First-principles data

Compound	Space group	Method	Remark	Magnetic moment [μ_B/atom]
potassium thioantimonite (K₃SbS₃)	P2₁3	r2SCAN+rVV10	-	0.00
Ta5Nb4Ni28	C2/m	r2SCAN	-	0.00
Ca₂PtInGaAs₃	P3m1	r2SCAN+rVV10	-	0.00
Zn₄Ta₂O₉	P-3c1	HSE06	-	0.00
NdTeCl	P4/nmm	HSE06	4f moments left out	0.00
LaCrO3	Pnma	r2SCAN+U	-	0.00
Na₂PbNiO₄	I2₁2₁2₁	r2SCAN+U	the magnetic order is undecided	0.15
RhGa₈	I4/mcm	r2SCAN	-	0.00
InAlO3	R3c	r2SCAN	-	0.00
ZnBeTe₂	Pna2₁	r2SCAN	-	0.00
Sr₆AuAl₇O₁₆	I-42d	r2SCAN	-	0.00
Li₂Mn₂OF₆	P-1	r2SCAN+U	the magnetic order is undecided	0.73